First-principles data

When Hf<sub>2</sub>PtS<sub>6</sub> (hafnium platinum sulfide) (P-3m1) (+2% uniaxial strain along [11-20]) is calculated with HSE06+D3, the avg. transverse strain ε<sub>T</sub> is -0.446 %.
When SiSn (P6<sub>3</sub>mc) (+1% biaxial strain in the (0001) plane) is calculated with PET-OMAD-S (machine-learned potential), the strain energy is 1.968 meV atom⁻¹ and the ⟨σ<sub>∥</sub>⟩ (tension positive) is 1.161 GPa.
When Mg<sub>2</sub>SeTe (P3m1) is calculated with PET-MAD-S 1.6 (machine-learned potential), the directionally averaged lattice thermal conductivity κ<sub>L</sub> at 300 K is 11.35 W/mK, the phonon thermal conductivity perpendicular to the c-axis at 300 K is 11.99 W/mK, the c-axis lattice thermal conductivity at 300 K is 10.08 W/mK and the isotropic average of the lattice thermal conductivity tensor at 300 K in the absence of isotopic disorder is 12.01 W/mK.
We ran r2SCAN on TaNb<sub>3</sub>BiN<sub>3</sub> (tantalum niobium bismuth nitride) (Cm) and found that its calculated energy gap is 0.00 eV.
We ran vdW-DF-C09 on In<sub>2</sub>B<sub>3</sub>P<sub>4</sub>As (R3m) and found that its near-Fermi-level density of states (DOS, window half-width ≈ 0.2 eV) is 0.116 states/eV per atom.
We ran vdW-DF2 on ZnBi2Te (R3m) and found that its heat of formation is -0.17 eV atom⁻¹.
We ran PET-OMAD-S+D3(BJ) (machine-learned potential) on BaSr2CaSe4 (P2/m) (-1% uniaxial strain along [100]) and found that its strain energy is 0.516 meV atom⁻¹ and its longitudinal stress in uniaxial tension (+) or compression (−) is -0.568 GPa.
We ran PBEsol on CaInGe (calcium indium germanide) (C2/m) (on the lattice of SrInGe) and found that its electron-phonon coupling strength λ is 0.596 and its mean free path of electrons at 300 K is 5.601 nm.